Simulation summary

Formula, System, Functional, Remark, Result
initially clean Mo(110) with 3.6 Cl atoms added per nm², "recoil ejection of Cl from the surface, kick along the outward normal to the Cl atom, which has 3 Cl-Mo bonds to the surface and is outermost, 0.84 nm² cell at 0 K", PBEsol on r²SCAN geometries, the same calculation in r2SCAN missed its lab check on differences between elements' cohesive energies, frozen-atom removal energy (to take neutral Cl far away with every atom frozen) 4.80 eV
wurtzite AlN with Mg on 16.7% of the cation sites and Si on 16.7% of the cation sites, "(0001) film at -3% biaxial strain, one quasi-random Al32Mg8Si8N48 cell", r2SCAN, the same calculation in r2SCAN+rVV10 missed its lab check, optical permittivity perpendicular to c 4.16; optical permittivity along c 4.42